{"compound": "SnY6As2S3", "space_group": "No. 12", "method": "r2SCAN meta-GGA", "permittivity at 633 nm (ε1)": 4.1, "permittivity at 633 nm (ε2)": 7.0}
{"compound": "ScHf5C6", "space_group": "C2/m", "method": "r2SCAN meta-GGA", "reflectance (450 nm) [%]": 38, "reflectance (550 nm) [%]": 44, "reflectance (633 nm) [%]": 49, "reflectance (650 nm) [%]": 50}
{"compound": "ZrCs2As2O6", "space_group": "No. 164", "method": "r2SCAN shifted to the HSE06 gap", "onset of direct absorption at 1 per μm [eV]": 4.55, "theoretical onset above band gap [eV]": 0.17, "onset of direct absorption at 10 per μm [eV]": 4.90, "direct absorption at 589 nm [per μm]": 0.00, "efficiency of an ideal solar cell 0.5 μm thick by direct absorption [%]": 0.0}
{"compound": "ordered BaMg0.8Zn0.2", "space_group": "No. 123", "method": "r2SCAN meta-GGA", "interband ε2 (0.5 eV)": 42, "interband ε2 (0.75 eV)": 35, "interband ε2 (1 eV)": 20, "interband ε2 (1.25 eV)": 10, "interband ε2 (1.5 eV)": 9.2, "interband ε2 (2 eV)": 13}